First-principles data

Compound	Space group	Case	Theory	Result
body-centered cubic Re	-	-	r2SCAN meta-GGA	formation energy 0.27 eV per atom
AuBiYEuO6(210) slab	P-1, no. 2	-	r2SCAN meta-GGA	surface energy 0.67 J/m²
Co2B	I4/mcm, no. 140	-	r²SCAN with spin-orbit coupling in second variation	orbital moment of the most magnetic atom in r2SCAN 0.044 μB
FeLiSi2O6	I-42d, no. 122	-	r²SCAN+U	shear modulus 30 GPa; Young's modulus 74 GPa
Mo5AlO9	P2/c, no. 13	-	r²SCAN+U	density 6.47 g/cm³; energy above competing phases 79 meV/atom
VNa7O6(113) slab	P42/nnm, no. 134	-	r2SCAN meta-GGA	surface energy 0.40 J/m²
CoPo2	P-3m1, no. 164	-	r²SCAN+rVV10	density 10.50 g/cm³; energy above competing phases 65 meV/atom; cohesive energy 3.23 eV/atom; states at Fermi level 0.43 per eV per atom
GeTc2O6	Pbcn	(310) surface	r2SCAN meta-GGA	surface energy 1.27 J/m²